First-principles data

| compound | space group | system | method | remark | substitution energy [eV] |
|---|---|---|---|---|---|
| YPt2B | No. 153 | cobalt dopant on a platinum site, 1 in 18 | DFT-PBEsol | - | 1.40 |
| Pd3PtGe2 | No. 15 | bismuth dopant on a germanium site, 1 in 8 | PET-OMAD-S (machine-learned potential) | - | 0.96 |
| InGa3PSb3 | No. 160 | germanium dopant on a gallium site, 1 in 12 | PBEsol+D3(BJ) | doubtful: it includes the strain energy of another functional's geometry | 1.00 |
| A15 Mo3Pt | Pm-3n | W substituting for Mo, 1 in 24 | DFT-r2SCAN | - | 0.16 |
| WO3 | No. 113 | zinc dopant on a tungsten site, 1 in 8 | DFT-r2SCAN | doubtful | 11.20 |
| Hf2SnS4Se2 | No. 156 | bismuth dopant on a sulfur site (site 4 of 4), 1 in 16 | r2SCAN+D3(BJ) | - | 3.68 |
| AlSiP | No. 156 | gallium dopant on an aluminum site (next to 3 P and 1 Si), 1 in 18 | DFT (LDA) | doubtful: it includes the strain energy of another functional's geometry | 0.28 |
| CsBeCl3 | No. 12 | selenium dopant on a chlorine site (3-fold site), 1 in 18 | SCAN+rVV10 | doubtful: it includes the strain energy of another functional's geometry | 2.91 |
| Cu7GaSi2 | No. 139 | aluminum dopant on a gallium site, 1 in 5 | PET-OMat-S (machine-learned potential) | - | -0.26 |
| Cs2AgNbS4 | P-1 | Pb substituting for Ag, 1 in 4 | DFT-r2SCAN | - | 1.24 |
| Sn2Ge2Si3 | No. 1 | arsenic dopant on a silicon site (site 5 of 6), 1 in 12 | DFT-r2SCAN | doubtful | 0.29 |
| CdZn2Se2Te | Cm | S substituting for Se (next to 4 Zn), 1 in 12 | DFT-PBEsol | - | -0.16 |
| Ba5Nb4O15 | P-3m1 | Ca substituting for Nb (3-fold site), 1 in 4 | rMS-RPBEl | doubtful: it includes the strain energy of another functional's geometry | 6.63 |
| NiAs-type ScTe | - | vanadium dopant on a scandium site, 1 in 24 | WC | doubtful: it includes the strain energy of another functional's geometry | 2.28 |
| ordered Sr0.5Ca1.5Zn | No. 99 | aluminum dopant on a zinc site (next to 4 Ca and 4 Sr), 1 in 8 | r2SCAN+D3(BJ)-ATM+SOC | - | 0.13 |
| La8Ge5Te | No. 82 | lead dopant on a germanium site (site 1 of 2), 1 in 10 | AM05 | doubtful: it includes the strain energy of another functional's geometry | 0.66 |
| VPt3Se5Te3 | No. 156 | bismuth dopant on a platinum site (site 3 of 3), 1 in 9 | SevenNet-l3i5 (machine-learned potential) | doubtful: it includes the strain energy of another functional's geometry | 0.96 |
| YbCuAl2 | No. 12 | scandium dopant on an ytterbium site (20-fold site), 1 in 9 | N12 | doubtful: it includes the strain energy of another functional's geometry | 0.30 |
| Ru3CoAl4 | No. 123 | gallium dopant on a cobalt site, 1 in 4 | MACE-MPA-0 (machine-learned potential) | - | 0.87 |
| In4Ga3P3Sb4 | No. 1 | lead dopant on an indium site (site 2 of 4), 1 in 8 | vdW-DF2 | doubtful: it includes the strain energy of another functional's geometry | 0.61 |
| Pb4SnSe4Te | No. 8 | aluminum dopant on a lead site (site 2 of 4), 1 in 12 | DFT-PBEsol | - | 0.41 |
| LaRu2Ga2 | No. 139 | gold dopant on a ruthenium site, 1 in 10 | PET-MAD-S 1.6 (machine-learned potential) | - | -0.85 |
| NbPt9Zn2 | No. 123 | lithium dopant on a zinc site, 1 in 4 | DFT-HSE06 | - | 0.16 |
| Ti3AlC | C2/m | Sb substituting for Ti, 1 in 21 | r2SCAN+D3(BJ)+SOC | - | 4.04 |